{"formula": "O vacancy adjacent to the Si(001)/SiO2 interface in model 2", "case": "0.2 Å into the a-SiO2 from interface 1", "xc": "DFT-r2SCAN", "remark": "one site in one model; one charge is only metastable; the same calculation in HSE06 missed its lab check", "defect level (+2/+1) above EV of silicon [eV]": -0.46, "defect level (+2/0) above EV of silicon [eV]": -1.36, "defect level (+1/0) above EV of silicon [eV]": -2.26}